Formula; System; Method; Result
[Au(C6H5N3)(H2O)3]³⁺(aq); "square planar, singlet, ligand bound by 1 ring N, protonated at ring N; ligand, in any protonation state: benzotriazole"; ωB97M-V/SMD//B3LYP-D4 with no outer waters; "WBI(Au–N_ring) 0.52; lowest Au–O(H2O) WBI 0.33; max Wiberg BO for Au–aqua bonds 0.40"
aqueous [Au(C6H4N3)(H2O)]; "linear, singlet, ligand bound by 1 ring N; ligand, in any protonation state: benzotriazole"; ωB97M-V/SMD//B3LYP-D4 with no outer waters; "WBI(Au–N_ring) 0.49; gold–water Wiberg bond order (WBO) 0.27"
[Au(C3H4N2)(H2O)3]³⁺(aq); "square planar, singlet, ligand bound by 1 ring N, protonated at ring N; ligand, in any protonation state: pyrazole"; ωB97M-V/SMD//B3LYP-D4 with no outer waters; "WBI(Au–N_ring) 0.53; lowest Au–O(H2O) WBI 0.33; max Wiberg BO for Au–aqua bonds 0.41"
aqueous species Au(C3H4N2)(OH)(H2O)2²⁺; "square planar, singlet, ligand bound by 1 ring N, protonated at ring N; ligand, in any protonation state: pyrazole"; ωB97M-V/SMD//B3LYP-D4 with no outer waters; "WBI(Au–N_ring) 0.50; gold–hydroxo Wiberg bond order (WBO) 0.61; lowest Au–O(H2O) WBI 0.28; max Wiberg BO for Au–aqua bonds 0.31"